First-principles data

formula  system  functional  remark  result
HF2⁻-mediated Si–O bond breaking with NH4⁺ participation in the SiO2 model compound Si(OSiH3)2(OH)-OH in water  associative mechanism, 3 additional explicit waters, preformed etchant complex at 1 mol/L  ωB97M-V/C-PCM//B3LYP-D4  this method missed its lab check; the change with temperature is unreliable  log10 of the Eyring rate constant per bond (s⁻¹) at 80 °C and 1 M preassociated etchant 1.7
reaction of F⁻(aq) with the low-k SiOCH model cluster Si(CH3)(OH)2-OSiH3 that breaks the Si–O bond  no additional explicit H2O molecules, 1 mol/L etchant, associative route  PBE0-D3(BJ)/SMD//B3LYP-D4  this method missed its lab check; the change with temperature is unreliable; with so few waters the barrier may be far off  decadic logarithm of the Eyring–Polanyi rate per bond in s⁻¹ at 80 °C with etchant at 1 mol dm⁻³ 6.9
bond-cleaving attack of F⁻ in water on the Hf–N bond of HfF3-NHHf(OH)3 (a model cluster for an oxidized Hf nitride surface)  3 additional explicit water molecules, 1 M etchant, pathway in which the metal first binds the incoming group  ωB97M-V/C-PCM//B3LYP-D4  this method missed its lab check; the change with temperature is unreliable; the metal has fewer neighbors than in many solids, so may react far more easily than its film; the metal may hold too few waters; ωB97M-V's barriers on metals are below measured ones; forms with a further bridge, which can be much lower, were left out  decadic logarithm of the Eyring–Polanyi rate per bond in s⁻¹ at 80 °C with etchant at 1 mol dm⁻³ -4.5
Si-H bond of Si(SiH3)3-H, a model cluster for silicon, oxidized by aqueous H2O2 in the presence of HF  1 mol dm⁻³ preassociated etchant, 3 further water molecules treated explicitly, oxidation in one elementary step  r2SCAN-D4/SMD//B3LYP-D4  this method missed its lab check; the change with temperature is unreliable; another saddle is lower in this method  log10 of the Eyring rate constant per bond (s⁻¹) at 80 °C and 1 M preassociated etchant -3.8
the aqueous cleavage of the Si-H bond of SiH(SiH3)2-H (a cluster model of silicon) by OH⁻ with N(CH3)4⁺  3 further explicit waters, etchant at 1 mol/L, its parts already together, associative path  PBE0-D3(BJ)/SMD//B3LYP-D4  this method missed its lab check; the change with temperature is unreliable; rough, as its top isn't a saddle  log10 of the Eyring rate constant per bond (s⁻¹) at 80 °C and 1 M preassociated etchant 1.1
the aqueous cleavage of the Hf-N bond of HfF3-NH2 (a cluster model of the oxidised surface of a nitride of Hf) by acid hydrolysis with H3O⁺  3 further explicit waters, etchant at 1 mol/L, hydrolysis  PBE0-D3(BJ)/SMD//B3LYP-D4  this method missed its lab check; the change with temperature is unreliable; the metal has fewer neighbors than in many solids, so may react far more easily than its film; the metal may hold too few waters; ωB97M-V's barriers on metals are below measured ones  decadic logarithm of the Eyring–Polanyi rate per bond in s⁻¹ at 80 °C with etchant at 1 mol dm⁻³ 5.3; decadic logarithm of the Eyring–Polanyi rate per bond in s⁻¹ at 160 °C with etchant at 1 mol dm⁻³ 6.8
aqueous oxidation of the Si-Si bond of SiF3-SiH3 (a silicon cluster model) by H2O2 with F⁻  multi-step oxidation pathway, 3 extra explicit waters, 1 mol L⁻¹ pre-associated etchant  PBE0-D3(BJ)/SMD//B3LYP-D4  this method missed its lab check; the change with temperature is unreliable  log10 of the Eyring rate constant per bond (s⁻¹) at 80 °C and 1 M preassociated etchant 4.8
the aqueous cleavage of the Si-O bond of Si(OH)F2-OSiH3 (a cluster model of SiO2) by OH⁻  4 further explicit waters, etchant at 1 mol/L, associative path  DLPNO-CCSD(T)/CBS//B3LYP-D4 plus ωB97M-V/SMD solvation  this method missed its lab check; the change with temperature is unreliable  decadic logarithm of the Eyring–Polanyi rate per bond in s⁻¹ at 80 °C with etchant at 1 mol dm⁻³ 2.9
aqueous cleavage of the Si-F bond of Si(OSiH3)3-F (a cluster model of fluorinated SiO2) by OH⁻  microsolvated by 3 extra waters, 1 mol/L etchant, associative route  r2SCAN-D4/SMD//B3LYP-D4  this method missed its lab check; rough, as its top isn't a saddle  decadic logarithm of the Eyring–Polanyi rate per bond in s⁻¹ at 25 °C with etchant at 1 mol dm⁻³ 6.1
water attack that cleaves the Mo–N bond of the oxidized molybdenum nitride surface model MoO2(OH)-NHMoO2OH in an aqueous medium  3 extra explicit H2O, pure water, hydrolysis reaction  PBE0-D3(BJ)/SMD//B3LYP-D4  this method missed its lab check; the change with temperature is unreliable; the metal has fewer neighbors than in many solids, so may react far more easily than its film; the metal may hold too few waters; ωB97M-V's barriers on metals are below measured ones; forms with a further bridge, which can be much lower, were left out  log10(k_Eyring/s⁻¹) per bond at 80 °C in pure water 12.4; log10(k_Eyring/s⁻¹) per bond at 160 °C in pure water 11.1
Si(CH3)2(OH)–OSiH3 + H2PO4⁻(aq) (Si–O cleavage, low-k SiCOH cluster model)  microsolvated by 3 extra waters, 1 mol/L etchant, associative route  PBE0-D3(BJ)/SMD//B3LYP-D4  this method missed its lab check; the change with temperature is unreliable  decadic logarithm of the Eyring–Polanyi rate per bond in s⁻¹ at 80 °C with etchant at 1 mol dm⁻³ -3.2; decadic logarithm of the Eyring–Polanyi rate per bond in s⁻¹ at 160 °C with etchant at 1 mol dm⁻³ -2.0
aqueous reaction ZrF3-OSi(OH)3 + HF (Zr–O cleavage, Zr silicate cluster model)  3 additional explicit water molecules, 1 M etchant, pathway in which the metal first binds the incoming group  LC-ωPBE-D3(BJ)/SMD//B3LYP-D4  this method missed its lab check; the change with temperature is unreliable; the metal has fewer neighbors than in many solids, so may react far more easily than its film; the metal may hold too few waters; ωB97M-V's barriers on metals are below measured ones; forms with a further bridge, which can be much lower, were left out  decadic logarithm of the Eyring–Polanyi rate per bond in s⁻¹ at 80 °C with etchant at 1 mol dm⁻³ 7.9
the aqueous cleavage of the Si-H bond of Si(CH3)3-H (a cluster model of hydrogen-rich SiC or SiCO) by water  3 further explicit waters, in pure water, direct path with no adduct  ωB97M-V/C-PCM//B3LYP-D4  this method missed its lab check; the change with temperature is unreliable  log10(k_Eyring/s⁻¹) per bond at 80 °C in pure water -15.0; log10(k_Eyring/s⁻¹) per bond at 160 °C in pure water -10.9
breaking of the Sc-N bond in a cluster model of ScN, Sc(OH)F(H2O)-NHSc(OH)2(H2O), by HF with H3O⁺ participation in the aqueous phase  pathway with the new ligand coordinating to the metal first, 3 additional explicit waters, preformed etchant complex at 1 mol/L  PBE0-D3(BJ)/SMD//B3LYP-D4  this method missed its lab check; the change with temperature is unreliable; the metal has fewer neighbors than in many solids, so may react far more easily than its film; the metal may hold too few waters; ωB97M-V's barriers on metals are below measured ones; forms with a further bridge, which can be much lower, were left out  log10 of the Eyring rate constant per bond (s⁻¹) at 80 °C and 1 M preassociated etchant 5.7
aqueous oxidation of the Si-Sb bond of SiH2(OH)-SbH2 (a cluster model of antimony-doped silicon) by peracetic acid  microsolvated by 3 additional H2O, c(etchant) = 1 mol/L, oxidation in multiple steps  LC-ωPBE-D3(BJ)/SMD//B3LYP-D4  this method missed its lab check  decadic logarithm of the Eyring–Polanyi rate per bond in s⁻¹ at 25 °C with etchant at 1 mol dm⁻³ -4.0
aqueous reaction Y(OH)2(H2O)-OSi(OH)3 + HF (Y–O cleavage, Y silicate cluster model)  3 additional explicit water molecules, 1 M etchant, pathway in which the metal first binds the incoming group  LC-ωPBE-D3(BJ)/SMD//B3LYP-D4  this method missed its lab check; the change with temperature is unreliable; the metal has fewer neighbors than in many solids, so may react far more easily than its film; the metal may hold too few waters; ωB97M-V's barriers on metals are below measured ones; forms with a further bridge, which can be much lower, were left out  decadic logarithm of the Eyring–Polanyi rate per bond in s⁻¹ at 80 °C with etchant at 1 mol dm⁻³ 7.9
SiH(OSiH3)2-SiH3 cluster model of Si native oxide with its Si-Si bond oxidized by H2O2 and NH3 in aqueous solution  multi-step oxidation pathway, 3 extra explicit waters, 1 mol L⁻¹ pre-associated etchant  ωB97M-V/C-PCM//B3LYP-D4  this method missed its lab check; the change with temperature is unreliable; rough, as its top isn't a saddle  log10 of the Eyring rate constant per bond (s⁻¹) at 80 °C and 1 M preassociated etchant 1.4
the aqueous cleavage of the Si-N bond of Si(NHSiH3)(OH)2-NHSiH3 (a cluster model of silicon nitride) by HF with HCl  3 further explicit waters, etchant at 1 mol/L, its parts already together, associative path  ωB97M-V/C-PCM//B3LYP-D4  this method missed its lab check; the change with temperature is unreliable; ωB97M-V's Si-N barriers are far below those from measured etch rates  log10 of the Eyring rate constant per bond (s⁻¹) at 80 °C and 1 M preassociated etchant 8.2
HF2⁻-induced splitting of Sn(OH)2F-OSn(OH)3 (SnO2 model cluster) at its Sn–O bond under aqueous conditions  3 additional explicit water molecules, 1 M etchant, pathway in which the metal first binds the incoming group  LC-ωPBE-D3(BJ)/SMD//B3LYP-D4  this method missed its lab check; the change with temperature is unreliable; the metal has fewer neighbors than in many solids, so may react far more easily than its film; the metal may hold too few waters; ωB97M-V's barriers on metals are below measured ones; forms with a further bridge, which can be much lower, were left out  decadic logarithm of the Eyring–Polanyi rate per bond in s⁻¹ at 80 °C with etchant at 1 mol dm⁻³ 0.1
the aqueous cleavage of the Si-N bond of Si(OH)3-NHSi(OH)3 (a cluster model of silicon nitride) by OH⁻ with N(CH3)4⁺  3 further explicit waters, etchant at 1 mol/L, its parts already together, associative path  ωB97M-V/C-PCM//B3LYP-D4  this method missed its lab check; the change with temperature is unreliable; ωB97M-V's Si-N barriers are far below those from measured etch rates  log10 of the Eyring rate constant per bond (s⁻¹) at 80 °C and 1 M preassociated etchant 4.5
the aqueous cleavage of the Si-O bond of Si(OH)2F-OSi(OH)3 (a cluster model of SiO2) by H3PO4  6 further explicit waters, etchant at 1 mol/L, associative path  LC-ωPBE-D3(BJ)/SMD//B3LYP-D4  this method missed its lab check; the change with temperature is unreliable  decadic logarithm of the Eyring–Polanyi rate per bond in s⁻¹ at 80 °C with etchant at 1 mol dm⁻³ 2.4; decadic logarithm of the Eyring–Polanyi rate per bond in s⁻¹ at 160 °C with etchant at 1 mol dm⁻³ 2.0
aqueous-phase Si–O bond scission in the SiO2 cluster model Si(OSiH3)(OH)2-OH by HF in the presence of H3PO4  associative mechanism, 3 additional explicit waters, preformed etchant complex at 1 mol/L  ωB97M-V/C-PCM//B3LYP-D4  this method missed its lab check; the change with temperature is unreliable  log10 of the Eyring rate constant per bond (s⁻¹) at 80 °C and 1 M preassociated etchant 1.4; log10 of the Eyring rate constant per bond (s⁻¹) at 160 °C and 1 M preassociated etchant 1.4
the aqueous cleavage of the Ti-O bond of Ti(OH)3-OTi(OH)3 (a cluster model of TiO2) by acid hydrolysis with H3O⁺  no further explicit waters, etchant at 1 mol/L, hydrolysis  LC-ωPBE-D3(BJ)/SMD//B3LYP-D4  this method missed its lab check; the change with temperature is unreliable; the metal has fewer neighbors than in many solids, so may react far more easily than its film; the metal may hold too few waters; with so few waters the barrier may be far off; ωB97M-V's barriers on metals are below measured ones; forms with a further bridge, which can be much lower, were left out  decadic logarithm of the Eyring–Polanyi rate per bond in s⁻¹ at 80 °C with etchant at 1 mol dm⁻³ 5.7; decadic logarithm of the Eyring–Polanyi rate per bond in s⁻¹ at 160 °C with etchant at 1 mol dm⁻³ 7.1
wet-etch acid hydrolysis of the Si-C bond of SiF3-CH2Cl by H3O⁺ in water (cluster model of a low-κ film as made or after plasma)  microsolvated by 3 extra waters, 1 mol/L etchant, associative route  DLPNO-CCSD(T)/CBS//B3LYP-D4 plus ωB97M-V/SMD solvation  this method missed its lab check; the change with temperature is unreliable; probably too high, as the hydronium must stay beside the bond  decadic logarithm of the Eyring–Polanyi rate per bond in s⁻¹ at 80 °C with etchant at 1 mol dm⁻³ -17.6; decadic logarithm of the Eyring–Polanyi rate per bond in s⁻¹ at 160 °C with etchant at 1 mol dm⁻³ -14.0